With DFT (r2SCAN), we obtain for a Si dangling bond with three C neighbors and an added O atom near the polar 4H-SiC/SiO2 interface in model 3 (in the 4H-SiC, 0.7 Å away from interface 1 with SiO2, Si face (0001)) (remark: one site in one model; shallow levels aren't counted; a lower structure may be missing) a stable charge with the Fermi level at the VBM of 4H-SiC of 0.00 e and a stable charge with the Fermi level at the CBM of 4H-SiC of -1 e.